Simulation summary

Zr31N32 in Pm-3m, no. 221 / r2SCAN / modulus of rigidity: 156 GPa / E: 389 GPa
AcAl2 in P6/mmm / PBEsol / total magnetic moment per atom: 0.00 μ_B/atom
Sc2CoGa in P4/mmm, (001) surface / r2SCAN / specific surface energy: 1.68 J/m2
Ba2Sc2O5 in Pbcm, no. 57 / r2SCAN / calculated bandgap energy: 3.20 eV
Cd2GeS4 in Fd-3m / HSE06 with spin-orbit coupling / calculated bandgap energy: 0.64 eV
IrCu in R-3m / r2SCAN / formation energy per atom: 0.08 eV/atom
Cd2ZnTe3 in Cc, no. 9 / HSE06 / calculated Eg (direct): 1.76 eV / calculated SOC-corrected band gap: 1.47 eV
W3TeS5 in Pm, no. 6 / HSE06 / calculated bandgap energy: 1.38 eV
WTeSe in R3m, no. 160 / HSE06 / calculated bandgap energy: 1.32 eV
NbWO5 in C2/c / r2SCAN+U / E_f(V_O) at the surface: 3.88 eV
Zn2GaPN4 in I-4, no. 82 / HSE06 / calculated bandgap energy: 3.88 eV
Ag3Bi4AuCr16O56 in I4, no. 79 / HSE06 / calculated bandgap energy: 1.50 eV
Ca14Ti13H2O39 in Pm, no. 6, NSP calculation / r2SCAN+U / atomic volume: 11.6 Å³/atom
NbRuSi2 in Immm, no. 71 / r2SCAN / B0: 220 GPa
SrCe2O2 in I4/mmm, no. 139 / r2SCAN / calculated bandgap energy: 0.00 eV
Zn2Be3Ge2Si3N10 in Pmc21, no. 26, carriers: electrons / HSE06 / minimum same-k energy spacing from the lowest conduction band to the next near the conduction band minimum in HSE06: 0.18 eV / minimum vertical separation between the two lowest conduction bands near the CBM (HSE06, up to 5 eV): 0.18 eV